{"formula": "Ca2Pd4CuSb3", "sg": "No. 115", "xc": "r2SCAN", "average Bader charge of Ca [e]": 1.46, "average Bader charge of Pd [e]": -0.69, "average Bader charge of Cu [e]": 0.05, "average Bader charge of Sb [e]": -0.07}
{"formula": "La2TiAu3Al4", "sg": "P-4m2", "xc": "r2SCAN", "average Bader charge of La [e]": 1.53, "average Bader charge of Ti [e]": 0.88, "average Bader charge of Au [e]": -2.70, "average Bader charge of Al [e]": 1.04}
{"formula": "Mn2PtGa", "sg": "No. 123", "xc": "r2SCAN", "average Bader charge of Mn [e]": 0.68, "average Bader charge of Pt [e]": -1.44, "average Bader charge of Ga [e]": 0.09}
{"formula": "Mo3FeB3", "sg": "Cmcm", "xc": "r2SCAN", "average Bader charge of Mo [e]": 0.77, "average Bader charge of Fe [e]": 0.06, "average Bader charge of B [e]": -0.79}
{"formula": "LaCu2GaSn", "sg": "No. 129", "xc": "r2SCAN", "average Bader charge of La [e]": 1.51, "average Bader charge of Cu [e]": -0.46, "average Bader charge of Ga [e]": -0.19, "average Bader charge of Sn [e]": -0.41}
{"formula": "La2Ni4PtSb3", "sg": "No. 115", "xc": "r2SCAN", "average Bader charge of La [e]": 1.58, "average Bader charge of Ni [e]": -0.30, "average Bader charge of Pt [e]": -0.94, "average Bader charge of Sb [e]": -0.34}
{"formula": "Cs2MnRhH6", "sg": "No. 164", "xc": "r2SCAN", "average Bader charge of Cs [e]": 0.76, "average Bader charge of Mn [e]": 1.04, "average Bader charge of Rh [e]": 0.06, "average Bader charge of H [e]": -0.44}
{"formula": "Au3Sn2Sb2", "sg": "C2/m", "xc": "r2SCAN+rVV10", "average Bader charge of Au [e]": -0.70, "average Bader charge of Sn [e]": 0.68, "average Bader charge of Sb [e]": 0.36}
{"formula": "PuMgRuRh", "sg": "No. 216", "xc": "r2SCAN", "average Bader charge of Pu [e]": 1.01, "average Bader charge of Mg [e]": 1.56, "average Bader charge of Ru [e]": -1.25, "average Bader charge of Rh [e]": -1.33}
{"formula": "Ni6AlGe", "sg": "P4/mmm", "xc": "r2SCAN", "average Bader charge of Ni [e]": -0.38, "average Bader charge of Al [e]": 2.05, "average Bader charge of Ge [e]": 0.23}
{"formula": "TmRu2Ge2", "sg": "No. 139", "xc": "r2SCAN", "average Bader charge of Tm [e]": 1.74, "average Bader charge of Ru [e]": -0.68, "average Bader charge of Ge [e]": -0.19}
{"formula": "TaZnGaAl", "sg": "No. 119", "xc": "r2SCAN", "average Bader charge of Ta [e]": -0.10, "average Bader charge of Zn [e]": -0.27, "average Bader charge of Ga [e]": -0.43, "average Bader charge of Al [e]": 0.80}
{"formula": "SrZrAs2", "sg": "No. 166", "xc": "r2SCAN+rVV10", "average Bader charge of Sr [e]": 1.38, "average Bader charge of Zr [e]": 1.84, "average Bader charge of As [e]": -1.61}
{"formula": "CaCoP4O12", "sg": "No. 15", "xc": "r2SCAN+U", "average Bader charge of Ca [e]": 1.68, "average Bader charge of Co [e]": 1.53, "average Bader charge of P [e]": 3.88, "average Bader charge of O [e]": -1.56}
{"formula": "Ni3ZrS3", "sg": "No. 148", "xc": "r2SCAN", "average Bader charge of Ni [e]": 0.39, "average Bader charge of Zr [e]": 1.89, "average Bader charge of S [e]": -1.02}
{"formula": "NpHIBr", "sg": "No. 160", "xc": "r2SCAN+rVV10", "average Bader charge of Np [e]": 1.81, "average Bader charge of H [e]": -0.60, "average Bader charge of I [e]": -0.56, "average Bader charge of Br [e]": -0.65}
{"formula": "Pd5Ga2Al", "sg": "No. 55", "xc": "r2SCAN", "average Bader charge of Pd [e]": -0.64, "average Bader charge of Ga [e]": 0.63, "average Bader charge of Al [e]": 1.96}
{"formula": "SrNiN", "sg": "No. 62", "xc": "r2SCAN", "average Bader charge of Sr [e]": 1.43, "average Bader charge of Ni [e]": 0.08, "average Bader charge of N [e]": -1.51}
{"formula": "Co5Ni", "sg": "No. 8", "xc": "r2SCAN", "average Bader charge of Co [e]": 0.03, "average Bader charge of Ni [e]": -0.17}
{"formula": "Rb2SnTe2Se", "sg": "No. 2", "xc": "r2SCAN+rVV10", "average Bader charge of Rb [e]": 0.80, "average Bader charge of Sn [e]": 1.00, "average Bader charge of Te [e]": -0.86, "average Bader charge of Se [e]": -0.88}
{"formula": "CaMg2Sb2", "sg": "No. 164", "xc": "r2SCAN+rVV10", "average Bader charge of Ca [e]": 1.45, "average Bader charge of Mg [e]": 1.56, "average Bader charge of Sb [e]": -2.28}
{"formula": "LaNiAl", "sg": "No. 62", "xc": "r2SCAN", "average Bader charge of La [e]": 1.16, "average Bader charge of Ni [e]": -1.71, "average Bader charge of Al [e]": 0.55}
{"formula": "Zr3Co3Ge3H2", "sg": "No. 189", "xc": "r2SCAN", "average Bader charge of Zr [e]": 1.62, "average Bader charge of Co [e]": -0.63, "average Bader charge of Ge [e]": -0.64, "average Bader charge of H [e]": -0.54}
{"formula": "ZrRhPdZn", "sg": "I-4m2", "xc": "r2SCAN", "average Bader charge of Zr [e]": 1.71, "average Bader charge of Rh [e]": -0.98, "average Bader charge of Pd [e]": -0.86, "average Bader charge of Zn [e]": 0.13}
{"formula": "La2Rh2In", "sg": "No. 71", "xc": "r2SCAN", "average Bader charge of La [e]": 1.34, "average Bader charge of Rh [e]": -1.24, "average Bader charge of In [e]": -0.22}
{"formula": "RhPd14Sb", "sg": "Amm2", "xc": "r2SCAN", "average Bader charge of Rh [e]": -0.02, "average Bader charge of Pd [e]": -0.05, "average Bader charge of Sb [e]": 0.74}
{"formula": "Hf4Ni3Ir", "sg": "Pmm2", "xc": "r2SCAN", "average Bader charge of Hf [e]": 1.56, "average Bader charge of Ni [e]": -1.39, "average Bader charge of Ir [e]": -2.05}
{"formula": "Li2Ta4O11", "sg": "R-3c", "xc": "r2SCAN", "average Bader charge of Li [e]": 0.93, "average Bader charge of Ta [e]": 3.07, "average Bader charge of O [e]": -1.28}
{"formula": "CuHPO4", "sg": "No. 148", "xc": "r2SCAN+U", "average Bader charge of Cu [e]": 1.34, "average Bader charge of H [e]": 0.66, "average Bader charge of P [e]": 3.88, "average Bader charge of O [e]": -1.47}
{"formula": "Ca2NiPt3Sb4", "sg": "No. 115", "xc": "r2SCAN", "average Bader charge of Ca [e]": 1.47, "average Bader charge of Ni [e]": -0.20, "average Bader charge of Pt [e]": -1.19, "average Bader charge of Sb [e]": 0.21}
{"formula": "ZrCo4In", "sg": "No. 216", "xc": "r2SCAN", "average Bader charge of Zr [e]": 1.51, "average Bader charge of Co [e]": -0.40, "average Bader charge of In [e]": 0.08}
{"formula": "YNi3Si2", "sg": "P63/mmc", "xc": "r2SCAN", "average Bader charge of Y [e]": 1.74, "average Bader charge of Ni [e]": -0.55, "average Bader charge of Si [e]": -0.05}